Calculated properties

Task: estimate the DFT-r2SCAN result for the (221) surface of L12 Ni3In.
Answer: electron work function 4.42 eV

Task: estimate the DFT-r2SCAN result for rhombohedral magnesium zirconate (space group R-3).
Answer: self-trapping energy of the electron polaron 0.72 eV, electron polaron level depth (E_CBM − ε_pol) 1.99 eV and E_ST (electron localised on a metal or metalloid) 0.72 eV

Task: estimate the DFT-r2SCAN result for hexagonal MnCoGe (space group P63mc).
Answer: cell volume per atom 12.9 Å³ per atom

Q: What does DFT-r2SCAN give for the (11-23) surface of hexagonal KZnSb (space group P63/mmc)?
A: The specific surface energy is 0.45 J/m².

Task: estimate the DFT-HSE06 result for cubic Ca3SbBr3 (space group Pm-3m).
Answer: calculated E_gap 2.45 eV

Task: estimate the r2SCAN+U result for CrTaO4 (space group Cmmm).
Answer: magnetic moment per atom 0.00 μB per atom

Q: What does DFT-PBEsol give for μ-Nb6Co7 (space group R-3m)?
A: The G is 106 GPa and the tensile modulus is 277 GPa.

Task: estimate the r2SCAN+rVV10 result for orthorhombic Y2CuTe (space group Cmcm).
Answer: G 34 GPa and tensile modulus 88 GPa

Q: What does r2SCAN+rVV10 give for Ac2TeSe (space group R-3m)?
A: The G is 27 GPa and the tensile modulus is 71 GPa.

Task: estimate the DFT-r2SCAN result for the (001) surface of orthorhombic Ni2ZnP (space group Pnma) (no spin).
Answer: electron work function 4.73 eV

Q: What does DFT-r2SCAN give for orthorhombic SrLaAuSi3 (space group Fmmm)?
A: The ρ_calc is 6.14 g cm⁻³, the energy above the lowest-energy combination of other phases is 0 meV per atom, the cohesive energy is 4.66 eV/atom and the DOS at E_F is 0.42 per eV per atom.

Q: What does DFT-r2SCAN give for galenobismutite (PbBi2S4)?
A: The G is 19 GPa and the tensile modulus is 49 GPa.

Task: estimate the the study of adsorption in BEEF-vdW (on RPBE's structures) result for the (111) surface of cubic LiHf2Re (space group Fm-3m).
Answer: σ_BEEF-vdW(ΔE_ads(H)) 0.14 eV

Task: estimate the r2SCAN+rVV10 result for Cs3Bi2I6Cl3 (space group P-3m1).
Answer: cell volume per atom 41.8 Å³ per atom

Q: What does r2SCAN+rVV10 give for In2SiI8 (space group C2/m)?
A: The cell volume per atom is 41.0 Å³ per atom.

Task: estimate the DFT-r2SCAN result for Cr2P3 (space group C2/m) (no spin).
Answer: cell volume per atom 13.0 Å³ per atom